BaLaGe (space group P4/nmm, No. 129)
functional: r2SCAN
occupation n_4s per Ge atom: 1.5
band center ε_4s − E$_F$ of occupied Ge states: -7.55 eV
occupation n_4p per Ge atom: 3.6
band center ε_4p − E$_F$ of occupied Ge states: -1.39 eV

TaCuAu (space group P-6m2, No. 187)
functional: r2SCAN
occupation n_5d per Ta atom: 4.2
band center ε_5d − E$_F$ of occupied Ta states: -2.81 eV
occupation n_3d per Cu atom: 9.7
band center ε_3d − E$_F$ of occupied Cu states: -3.46 eV
occupation n_5d per Au atom: 9.5
band center ε_5d − E$_F$ of occupied Au states: -6.03 eV

NbRhTe$_2$ (space group P2$_1$/c, No. 14)
functional: r2SCAN+rVV10
occupation n_5p per Te atom: 4.1
band center ε_5p − E$_F$ of occupied Te states: -3.38 eV

NaZnHP$_2$O$_7$ (space group P-1, No. 2)
functional: r2SCAN
occupation n_2p per O atom: 5.1
occupied O 2p band centre relative to the VBM: -2.91 eV

Ba$_2$AgZrTe$_5$ (space group Cmc2$_1$, No. 36)
functional: r2SCAN+rVV10
occupation n_4d per Ag atom: 9.8
band center ε_4d − E$_F$ of occupied Ag states: -4.36 eV
occupation n_5p per Ba atom: 6.0
band center ε_5p − E$_F$ of occupied Ba states: -13.02 eV
occupation n_4d per Zr atom: 2.8
band center ε_4d − E$_F$ of occupied Zr states: -2.50 eV

Mn$_2$FeO$_5$ (space group Cmcm, No. 63)
functional: r2SCAN+U
occupation n_3d per Mn atom: 4.8
band center ε_3d − E$_F$ of occupied Mn states: -4.90 eV
occupation n_3d per Fe atom: 5.7
band center ε_3d − E$_F$ of occupied Fe states: -6.88 eV
occupation n_2p per O atom: 5.0
band center ε_2p − E$_F$ of occupied O states: -4.48 eV

La$_2$Ni$_{16}$Al (space group R3m, No. 160)
functional: r2SCAN
occupation n_5d per La atom: 2.5
band center ε_5d − E$_F$ of occupied La states: -2.91 eV
occupation n_4f per La atom: 0.2
band center ε_4f − E$_F$ of occupied La states: -1.87 eV
occupation n_3d per Ni atom: 8.8
band center ε_3d − E$_F$ of occupied Ni states: -2.04 eV

Rb$_2$NaInAs$_2$ (space group Ibam, No. 72)
functional: r2SCAN+rVV10
occupation n_4p per Rb atom: 6.0
occupied Rb 4p band centre relative to the VBM: -11.95 eV
occupation n_5s per In atom: 1.1
occupied In 5s band centre relative to the VBM: -5.38 eV
occupation n_5p per In atom: 1.8
occupation n_4s per As atom: 1.7

Ni$_3$Rh$_{13}$ (space group Amm2, No. 38)
functional: r2SCAN
occupation n_3d per Ni atom: 8.7
band center ε_3d − E$_F$ of occupied Ni states: -2.16 eV
occupation n_4d per Rh atom: 8.2
band center ε_4d − E$_F$ of occupied Rh states: -3.10 eV

CaPbGeO$_5$ (space group C2/c, No. 15)
functional: r2SCAN
occupation n_6s per Pb atom: 0.9
occupied Pb 6s band centre relative to the VBM: -6.87 eV
occupation n_6p per Pb atom: 0.9
occupied Pb 6p band centre relative to the VBM: -3.32 eV
occupation n_4s per Ge atom: 0.6
occupied Ge 4s band centre relative to the VBM: -6.49 eV

TlPb$_2$NpO$_8$ (space group Cmmm, No. 65)
functional: r2SCAN
occupation n_6s per Tl atom: 0.8
band center ε_6s − E$_F$ of occupied Tl states: -6.40 eV
occupation n_6p per Tl atom: 0.7
band center ε_6p − E$_F$ of occupied Tl states: -4.20 eV
occupation n_6s per Pb atom: 1.1
band center ε_6s − E$_F$ of occupied Pb states: -7.75 eV

C$_{13}$H$_{15}$AlN$_2$ (space group P-1, No. 2)
functional: r2SCAN+rVV10
occupation n_2p per N atom: 3.6
occupied N 2p band centre relative to the VBM: -5.27 eV
occupation n_1s per H atom: 0.6
occupied H 1s band centre relative to the VBM: -5.66 eV
occupation n_3p per Al atom: 1.0
occupied Al 3p band centre relative to the VBM: -3.21 eV

BaNi$_6$P$_2$ (space group P4/mmm, No. 123)
functional: r2SCAN
occupation n_5p per Ba atom: 6.0
band center ε_5p − E$_F$ of occupied Ba states: -13.79 eV
occupation n_3d per Ni atom: 8.9
band center ε_3d − E$_F$ of occupied Ni states: -2.03 eV
occupation n_3p per P atom: 4.1
band center ε_3p − E$_F$ of occupied P states: -4.22 eV

Ta$_2$Rh$_5$Ge (space group Pbam, No. 55)
functional: r2SCAN
occupation n_5d per Ta atom: 3.7
band center ε_5d − E$_F$ of occupied Ta states: -4.23 eV
occupation n_4d per Rh atom: 8.3
band center ε_4d − E$_F$ of occupied Rh states: -3.75 eV
occupation n_4s per Ge atom: 1.3
band center ε_4s − E$_F$ of occupied Ge states: -10.62 eV

AuCrGeS3 (space group Cmcm)
functional: r2SCAN
occupation n_4p per Ge atom: 2.0
occupation n_3p per S atom: 4.6
occupied S 3p band centre relative to the VBM: -3.56 eV

Sn$_2$(PO$_4$)$_2$(SO$_4$) (space group Cc, No. 9)
functional: r2SCAN
occupation n_5s per Sn atom: 0.6
occupied Sn 5s band centre relative to the VBM: -8.73 eV
occupation n_5p per Sn atom: 0.9
occupied Sn 5p band centre relative to the VBM: -6.14 eV
occupation n_3p per P atom: 1.0
occupied P 3p band centre relative to the VBM: -4.94 eV